Simulation summary

PBE0-D3(BJ)//ωB97X-D3(BJ) gives the gas-phase reaction e + WO(OH) → OH⁺ + WO + 2e (remark: not checked against measurements; a ground state's spin is unsure) a thermodynamic threshold energy at 0 K of 17.95 eV.